Simulation summary

Stillinger-Weber (force field) run on Cd4SSeTe2 in P3m1, P3m1 order with 30% unlike pairs finished: Debye temperature derived from elastic moduli = 225.4 K